Calculated properties

formula, space group, case, functional, WF [eV]
tetragonal La-Au-In compound LaAu2In2, "I4/mmm, no. 139", "(001) surface, top layer a half-occupied layer of Au, then La", r2SCAN, 3.57